Calculated properties

amorphous InGaZnO4 with a low mass density of 5.24 g cm⁻³, O atom (bonded to 1 In, 1 Ga and 2 Zn; 3.01 Å from the defect) at interstitial H (charge -1; as H on metal; nearest metals In at 1.9 Å, In at 2.1 Å, Ga at 3.1 Å, Ga at 3.1 Å and Zn at 3.4 Å) / r2SCAN (remark: not checked against measurements; a learned potential made the glass; usually not the lowest form at this charge; without the cell's charged background, about 0.2 eV higher per unit of positive charge; with the core hole its sign may differ) / O 1s binding energy shift in the initial-state approximation, relative to the O mean in the pristine film 0.15 eV / O 1s binding energy shift in the initial-state approximation, relative to the same atom without the defect -0.12 eV